DFT results

Hf on Al's site next to Si on Al's site in theta-Al2O3 in C2/m (charge -1, spin 1/2, on the Al site with 4 O at a mean 1.77 Å and the Al site with 6 O at a mean 1.93 Å, about Cs symmetry, nucleus: Al with 4 O at 1.76 to 1.81 Å, 2.98 Å from the atom with the most spin, mean of 2 alike) was studied in DD-PBE0 on HSE06 geometries (remark: the isotropic part lacks core polarization), where its ²⁷Al isotropic hyperfine coupling constant equals 62.5 MHz and its axial part b of the aluminum-27 hyperfine interaction (A∥ = A_iso + 2b) equals 11.3 MHz.

Within DFT-HSE06, the point defect Sr_Al in wurtzite aluminum nitride (charge +2, spin 3/2, about Cs symmetry, nucleus: Al with 4 N at 1.85 to 1.92 Å, 1.92 Å from the atom with the most spin, mean of 2 alike) (remark: the ground state is unsure; the isotropic part lacks core polarization) is found to have a ²⁷Al isotropic hyperfine coupling constant of -8.69 MHz and an axial part b of the aluminum-27 hyperfine interaction (A∥ = A_iso + 2b) of 0.22 MHz.

The (Al_Ti–Mg_Ti) defect complex in rutile (titania) (charge 0, spin 1/2, about C1 symmetry, nucleus: Al with 6 O at 1.77 to 2.04 Å, part of the defect, 2.04 Å from the atom with the most spin) was studied in DFT-HSE06 (remark: a lower, rearranged state exists; the isotropic part lacks core polarization), where its ²⁷Al isotropic hyperfine coupling constant equals -8.71 MHz and its axial part b of the aluminum-27 hyperfine interaction (A∥ = A_iso + 2b) equals 1.13 MHz.

Al on Si's site next to P on Si's site in Si2N2O in Cmc21 (charge -1, spin 1/2, about C1 symmetry, nucleus: Al with 1 O at 1.78 Å and 3 N at 1.82 to 1.84 Å, part of the defect, 2.9 Å from the atom with the most spin) was studied in r²SCAN on HSE06 geometries (remark: this charge is never the stable one; the isotropic part lacks core polarization), where its ²⁷Al isotropic hyperfine coupling constant equals -8.97 MHz and its axial part b of the aluminum-27 hyperfine interaction (A∥ = A_iso + 2b) equals 0.30 MHz.